HSE06 with spin-orbit coupling run on ZrIBr2 [C2] finished: calculated band gap Eg = 1.1 eV